Calculated properties

We ran r2SCAN on LaNi5B2 (Immm) and found that its σ_abs/V for a small spherical nanoparticle in water at λ = 400–700 nm is 15 μm²/μm³ and its σ_abs/V for a small spherical nanoparticle in water at λ = 700–1350 nm is 3.7 μm²/μm³. When W2RhPt5 (Amm2, #38) is calculated with r2SCAN, the σ_abs/V for a small spherical nanoparticle in water at λ = 400–700 nm is 7.0 μm²/μm³ and the σ_abs/V for a small spherical nanoparticle in water at λ = 700–1350 nm is 3.0 μm²/μm³. When InGa2Sn4 (Cmmm, #65) is calculated with r2SCAN, the σ_abs/V for a small spherical nanoparticle in water at λ = 400–700 nm is 5.3 μm²/μm³ and the σ_abs/V for a small spherical nanoparticle in water at λ = 700–1350 nm is 1.4 μm²/μm³. We ran r2SCAN on CaIr2Ga2 (P4/nmm, #129) and found that its σ_abs/V for a small spherical nanoparticle in water at λ = 400–700 nm is 16 μm²/μm³ and its σ_abs/V for a small spherical nanoparticle in water at λ = 700–1350 nm is 5.1 μm²/μm³.